Calculated properties

formula & system & method & quadrupole coupling eQVzz/h of ²⁷Al [MHz] & net spin on the atom (in its Voronoi cell) [electrons] \\
\hline
wurtzite aluminium nitride & Y_Al–Mg_Al center, charge +1, spin 1, about C1 symmetry, nucleus: Al with 4 N at 1.86 to 1.90 Å, 3.66 Å from the atom with the most spin & PBEsol on HSE06 geometries & 3.14 & -0.001 \\